B3LYP-D4/C-PCM with no outer waters run on aqueous [SiO2(C6H4NO2)(OH)]²⁻, distorted tetrahedral, singlet, ligand bound by 1 ring N; ligand, in any protonation state: picolinate finished: d(Si–N_ring) = 1.947 Å, length of the terminal Si–oxo bond = 1.578 Å, Si–OH distance = 1.681 Å